Computed values

When a carbon-on-aluminum substitution adjacent to a magnesium-on-aluminum substitution in corundum (alumina) (charge -1, spin 1/2, about C1 symmetry, nucleus: O with 1 C at 1.37 Å, 1 Mg at 2.01 Å and 2 Al at 2.08 to 2.12 Å, 1.37 Å from the atom with the most spin) is calculated with r²SCAN on HSE06 geometries (remark: in a test radical the isotropic part was over 25% off the all-electron value), the isotropic hyperfine interaction with the oxygen-17 nucleus is -32.2 MHz and the anisotropic ¹⁷O hyperfine coupling constant b (A∥ = a + 2b) is -12.3 MHz.
When an O vacancy with added H near the interface of amorphous La2O3 on amorphous SiO2 (2.4 Å into the amorphous La2O3 from interface 1) is calculated with HSE06 (remark: one site in one model; a lower structure may be missing; the passivant doesn't stay bonded at the defect; an unsure charge correction; its depth differs with its charge; not checked against measurements), the hydrogen binding energy (positive when bound, relative to the free atom) for EF at the top of the valence band of amorphous La2O3 is 5.85 eV and the energy gain on capture of a free H atom (positive if bound), Fermi level at the centre of the a-La2O3 gap is 3.49 eV.
When a surface Cu atom (bonded to 9 Cu, and to 2 C of the adsorbate; 0.2 Å above the adsorbate-free surface's top heavy atom) beside intact adsorbed (1,3-cyclohexadiene)(methylcyclopentadienyl)iridium on bare Cu(111) (coverage 0.67 per nm²) is calculated with RPBE ΔSCF on r²SCAN+rVV10 geometries (remark: its lab check passed, but had no case like this; partly dissociated, with a bond stretched by over 18%), the binding energy of the Cu 2p3/2 photoemission line (zero at the Fermi level, calibrated using one measured line) is 932.74 eV and the binding energy offset of the copper 2p3/2 photoemission peak from the substrate's own peak is -0.07 eV.
When the bimolecular gas-phase O-transfer step from RuH2(PF3)3 + N2O to RuH2(O)(PF3)3 + N2 is calculated with PBE0-D3(BJ)//ωB97X-D3(BJ) (remark: the same calculation in ωB97M-V missed its lab check on activation energies; a far lower saddle may exist), the enthalpy change from the isolated reactants to the transition state of step 1 of 2 on the S = 1 surface at 298 K is 178.4 kJ mol⁻¹.
We ran ωB97M-V//r²SCAN+rVV10 on the reaction NH3(g) + CH3* → NH2* + CH4(g) (exchange with a surface group; the molecule's H atom bonds to the surface group's C atom, and the rest of the molecule stays on the surface) at a surface Ga atom on otherwise H-terminated GaN(0001) slab with its in-plane lattice constants strained by −1.5% (H adatoms at 0.75 per surface atom, one of them on an adjacent Ga, 1.02 nm² cell) (remark: not checked against measurements) and found that its activation energy from the adsorbed state is 1.68 eV, its saddle-point energy relative to the separated reactants is -0.30 eV and its activation energy of the reverse reaction starting from the adsorbed products is 0.36 eV.
We ran r2SCAN on boron interstitial migration in niobium nitride Nb4N3 (space group I4/mmm) (on the way B takes a site of N and pushes that atom out, at the highest saddle for diffusion within the (001) plane, B next to 6 Nb, host N displaced off the lattice sites) (remark: rough, from a coarse k-mesh) and found that its V_rel is 9.6 Å³.
When an N vacancy near the interface of Si3N4 on the polar faces of GaN (1.4 Å deep in GaN, interface 1, Ga-face (0001) GaN/Si3N4) is calculated with TASK (remark: one site in one model; a metastable level in HSE06; the same calculation in HSE06 missed its lab check), the Et − Ev (+3/+2), GaN is 0.04 eV.
We ran CCSD(T)//ωB97X-D3(BJ) on the vapor-phase ligand metathesis of HfI4 with GeH4 giving HfHI3 and GeH3I (remark: not checked against measurements; the saddle lies below the separated products; its basis overbinds saddles with such heavy atoms, so the barrier is probably too low) and found that its 298 K activation enthalpy for the singlet channel measured from the separated-reactant asymptote is 120.7 kJ mol⁻¹.
When an O atom (bonded to 1 In, 1 Ga and 1 Zn; 3.31 Å from the defect) at an O vacancy with one H 4.3 Å away (charge +1; as H on metal; the missing O was bonded to 2 In and 1 Ga; the metals nearest to the vacant site are Ga at 1.9 Å, In at 2.4 Å, In at 2.9 Å, Zn at 3.3 Å and Zn at 4.0 Å) in low-density a-InGaZnO4 (ρ = 4.75 g/cm³) is calculated with LAK on r²SCAN geometries (remark: such values missed their lab check; a learned potential made the glass), the ¹⁷O C_Q is 5.26 MHz.
We ran LAK on r²SCAN geometries on a Ga atom (bonded to 5 O at 1.86 to 2.01 Å) in amorphous In-Ga oxide (In:Ga = 3:1) (defect-free, quenched sample 5) (remark: such values missed their lab check; a learned potential made the glass) and found that its C_Q (e²qQ/h) of ⁷¹Ga is 8.0 MHz.
We ran PBEsol on sphalerite-type AlN with In and Gd occupying 12.5% and 12.5% of the cation sublattice, respectively (0 GPa, Al36In6Gd6N48 quasirandom supercell, single configuration) (remark: not checked against measurements) and found that its a lattice parameter is 4.561 Å.
When the reaction H2* → 2 H* on Ru(10-15) precovered with 1.8 chd per nm² (1.69 nm² cell, chd: 1,3-cyclohexadiene) is calculated with rev-vdW-DF2 (remark: this method missed its lab check on clean surfaces' barriers; an adsorbed state may be short-lived; it may split as it lands), the forward barrier Ea,fwd, referenced to the adsorbed reactant is 0.01 eV.
We ran r²SCAN+rVV10 on the etch step CCl4(g) → CCl3 (near the surface, with no covalent bond to it) + Cl (on 1 Zn), where the CCl3 is held as a cation (CCl4 breaking its C-Cl bond) on clean ZnS(110) in the B3 (zinc-blende) structure (lateral cell area of 1.22 nm²) (remark: not checked against measurements; the saddle may be that of another motion) and found that its activation energy from the adsorbed state is 0.98 eV, its transition-state energy vs. reactants at infinite separation is 0.47 eV, its backward reaction barrier is 0.05 eV and its overall energy barrier (largest energy rise from any state to any later state) is 0.98 eV.
When the gas-phase dissociation WCl5(OtBu) → WCl5 + OtBu is calculated with r²SCAN-D4//ωB97X-D3(BJ) (remark: not checked against measurements), the dissociation energy at 0 K is 3.13 eV.
When a hafnium-on-lanthanum substitution adjacent to the oxygen self-interstitial in hexagonal lanthanum oxide (energetically preferred configuration in each charge state) is calculated with HSEsol (remark: not checked against measurements), the trap level Et − Ev (+1/+2) is 0.43 eV, the rate of change with pressure of ET − EV for the (+2/+1) level is -24 meV/GPa and the pressure dependence of the (+2/+1) level depth below EC, d(EC − ET)/dP is 25 meV/GPa.
When Sc at the Σ17 (530)[001] STGB in bcc Mo (most stable site, solute coverage of 1 atom per 0.87 nm²) is calculated with r2SCAN, the shortest Sc–Mo interatomic distance involving the solute is 2.74 Å, the Sc solute charge from Bader analysis is 1.43 e and the Sc solute Voronoi volume is 18.7 Å³.